Hg₀.₃₁₂₅Zn₀.₆₈₇₅Se₀.₆₈₇₅Te₀.₃₁₂₅/Hg₀.₁₈₇₅Zn₀.₇₅Cd₀.₀₆₂₅Te heterojunction, pseudomorphic on CdSe₀.₈₇₅Te₀.₁₂₅(001) by HSE06 + SOC → CBM of the second layer relative to the first layer 0.726 eV, VBM of the first layer relative to the second layer -0.210 eV, calculated band gap of the first layer 0.857 eV, calculated band gap of the second layer 1.373 eV
P6/mmm YSi2(10-10) on I4/mmm Bi2O2Se(103) by r²SCAN+rVV10 with HSE06 band edges (remark: this method failed a lab check: a barrier's change between two metals on one substrate) → p-SBH 0.95 eV
Fm-3m NiSi2(110) on P21/m Bi2In4S9(100) by r²SCAN+rVV10 → shortest film–substrate distance 2.17 angstrom, interface dipole barrier -0.26 eV
SrGa₂Te₄(010)/TaVO₅(010) interface by r²SCAN+rVV10 with HSE06 band edges → VBM of the film relative to the substrate 3.50 eV, CBM of the film relative to the substrate 0.85 eV
LaIr5 on α-Ga2O3(0001) by r²SCAN with HSE06 band edges (remark: this method failed its lab check) → n-SBH 1.12 eV, p-SBH 3.50 eV
β-AlGaO₃/β-Al₁.₂₅In₀.₂₅Ga₀.₅O₃ heterojunction, pseudomorphic on β-Al₁.₂₅In₀.₂₅Ga₀.₅O₃(001) by a dielectric-dependent hybrid + SOC → CBM of the second layer relative to the first layer -0.267 eV, calculated band gap of the first layer 6.187 eV, calculated band gap of the second layer 5.997 eV
Pt₅Ga₃ on top of AlGaN₂(000-1) by r2SCAN meta-GGA → areal energy density of the interface 1.50 J m⁻²
Immm CsS(101) on C2/c Lu2SiO5(20-1) by r²SCAN+rVV10 with HSE06 band edges → VBM of the film relative to the substrate 1.69 eV, CBM of the film relative to the substrate -2.12 eV